Calculated properties

* Zr at the Σ3 symmetric tilt boundary with (111) boundary plane and [11̄0] tilt axis in fcc Cu, Cu-site substitution in the boundary plane, coverage one solute per 0.66 nm²: DFT-r2SCAN (remark: this method missed its lab check) energy change on moving the solute from a substitutional site in bulk Cu to the segregation site 0.07 eV